Simulation summary

## Pt6MnMg [P4/mmm]
r2SCAN results
energy width ΔE of the hyperbolic window: 0.00 eV
⟨ε2^inter⟩ (800–2500 nm): 43

## IrCa3NaO6 [R-3c]
HSE06 results
computed minimum direct energy gap: 1.42 eV

## SnInAg [Ima2]
r2SCAN results
shortest Ag–Ag bond length: 2.90 Å
shortest Ag–In distance: 2.96 Å
shortest Ag–Sn distance: 2.98 Å

## BiPb2Rb2Sb [P3m1]
r²SCAN+rVV10 results
mh* (ab plane): 0.40 m0
m*h,∥c: 0.28 m0

## Co4Cu3LaO12 [Im-3]
r²SCAN+U results
V/N: 9.2 Å^3/atom

## GaIn2BiS6 [P21/m]
r²SCAN+rVV10 results
stiffness matrix element C11: 66.0 GPa
stiffness matrix element C12: 20.9 GPa
stiffness matrix element C13: 20.4 GPa
stiffness matrix element C22: 106 GPa
stiffness matrix element C23: 25.8 GPa
stiffness matrix element C33: 81.5 GPa

## C16H14F2O3S [P1]
r²SCAN+rVV10 results
shortest C–H distance: 1.08 Å
shortest C–F distance: 1.35 Å
shortest C–C bond length: 1.38 Å
shortest C–O distance: 1.41 Å
shortest O–S distance: 1.49 Å

## Pb2Rb2Te2S [C2/m]
r²SCAN+rVV10 results
density of states effective mass for electrons: 1.1 m0
Nc at 300 K: 2.9e+19 per cm³
energy offset of the second conduction band from the first: 0.21 eV
mh: 0.60 m0
mdh*: 1.4 m0
effective density of states at the valence band edge at 300 K: 4.3e+19 per cm³

## AlGa8 [P-1]
r2SCAN results
bulk elastic modulus: 61 GPa

## CuLa3 [Cmcm]
r2SCAN results
formation energy: -0.07 eV/atom

## AuCo8Hf3 [P3m1]
r2SCAN results
formation energy: -0.24 eV/atom

## SnPbTe2 [R3m]
GW (G₀W₀@r²SCAN) results
computed bandgap: 0.65 eV

## MnAl2I8 [C2/m]
r²SCAN+U+rVV10 results
Néel point: 1.2 K
magnetic ordering temperature in the mean-field approximation: 1.8 K
Curie–Weiss temperature: -2.1 K
energy width of the spin-wave spectrum: 0.20 meV
maximum magnon velocity: 0.17 km/s
spin-wave velocity along the slowest direction: 0.07 km/s

## W2VB2 [P4/mbm]
r2SCAN results
computed fundamental gap including spin–orbit effects: 0.00 eV

## Y4As2PS [P2/m]
r2SCAN results
Im ε_inter at ħω = 0.5 eV: 2.2
Im ε_inter at ħω = 0.75 eV: 0.58
Im ε_inter at ħω = 1 eV: 0.31
Im ε_inter at ħω = 1.25 eV: 0.23
Im ε_inter at ħω = 1.5 eV: 0.82
Im ε_inter at ħω = 2 eV: 4.8

## SnNi12Hf3 [P4/mmm]
r2SCAN results
reflection dip wavelength λ_dip: 450 nm
reflectance at the dip: 54 %